formula & space group & case & method & remark & result & experimental value \\
\hline
Zr3V2NbN6 & P3m1 & - & MACE-MPA-0 (machine-learned potential) & - & energy of formation -1.32 eV per atom & - \\
Cd2Hg2Se3Te & R3m & - & GGA-PBEsol & - & volume 29.9 Å³ per atom & - \\
Mg2ZrPt3 & P4/mmm & - & MACE-MPA-0 (machine-learned potential) & - & energy of formation -0.90 eV per atom & - \\
RhCu5 & Cmmm & +5.4% [100]/[001] shear strain & GGA-PBEsol & without LO-TO splitting & top optical phonon 277 cm⁻¹ & - \\
MgHgS2 & P-4m2 & -1% uniaxial strain along [100] & revM06 & - & calculated band gap 3.56 eV & - \\
In2Al3P4As & R3m & - & r²SCAN & without LO-TO splitting & top optical phonon 445 cm⁻¹ & - \\
KAlSiO4 & I-4 & (110) biaxial strain, ε = +3.6% & GGA-PBEsol & - & lowest optical phonon at the zone centre (negative if imaginary) 64.07 cm⁻¹; mean electronic relative permittivity 2.350; long-wavelength refractive index (mean over directions) 1.533 & unstrained KAlSiO4 (kaliophilite): refractive index = 1.532 (at 589 nm) \\
LiTaOsSi & F-43m & - & GGA-PBEsol & without LO-TO splitting & top optical phonon 463 cm⁻¹ & - \\
B2AsSb & R3m & +1.5% uniaxial strain along [1-100] & HSE12s & - & calculated band gap 1.10 eV & - \\
CoNiCu4 & P4/mmm & - & GGA-PBEsol & - & density of states within about 0.4 eV of the Fermi level 0.839 states/eV per atom; spin polarisation near the Fermi level -31.51 %; highest zone-centre vibration of the computed cell 280.4 cm⁻¹; largest spin moment on one atom 1.624 μB & - \\
Li2TeI3Br3 & Cm & - & LDA & - & volume 29.1 Å³ per atom & - \\
Cu2HgSiS4 & Pc & +1.5% shear strain between [001] and [010] & HSE & - & mean distance to the nearest neighbour 2.235 Å; shortest distance from Hg to its first shell of neighbours 2.531 Å; longest distance from Hg to its first shell of neighbours 2.561 Å & - \\
CuHf2As3 & P-4m2 & - & HSE & - & bulk modulus 123 GPa & - \\
LaAu2Zn2 & I4/mmm & +0.5% strain applied along the [001] axis & GGA-PBEsol & - & volume 20.3 Å³ per atom & - \\
RbSe & Immm & - & GGA-PBEsol & - & energy of formation -0.89 eV per atom & - \\
KNaMg2Bi2 & P4mm & - & PET-OMat-S (machine-learned potential) & - & elastic constant C44 8.12 GPa; Poisson's ratio (Hill average) 0.274; longitudinal speed of sound in a polycrystal 2.717 km/s; transverse speed of sound in a polycrystal 1.516 km/s; elastic Debye temperature 157.3 K & - \\